crystal & symmetry & system & theory & formation energy [eV] \\
\hline
WMnFeAl & F-43m, no. 216 & neutral aluminum-site vacancy (V_Al), 32-site supercell, all Δμ = 0 relative to the elemental phases & SevenNet-l3i5 (machine-learned potential) & 2.61 \\
Ni5GeSi & P4/mmm, no. 123 & neutral nickel-site vacancy (V_Ni) (11-fold site), 28-site supercell, all Δμ = 0 relative to the elemental phases & DFT-PBEsol & 1.37 \\
Sc3URe8 & P3m1, no. 156 & neutral rhenium-site vacancy (V_Re) (site 3 of 4), 36-site supercell, all Δμ = 0 relative to the elemental phases & PET-OMat-S (machine-learned potential) & 2.70 \\
Mg2Pt3Pd8 & P-1, no. 2 & neutral palladium-site vacancy (V_Pd) (next to 2 Mg, 8 Pd and 2 Pt), 26-site supercell, all Δμ = 0 relative to the elemental phases & DFT (r2SCAN) & 1.18 \\